| compound | symmetry | functional | ΔH_f [eV per atom] |
|---|---|---|---|
| KScZr2O6 | Pmm2 | r2SCAN | -3.3 |
| Ni6AlSn2 | P-62m | MACE-MPA-0 (machine-learned potential) | -0.2 |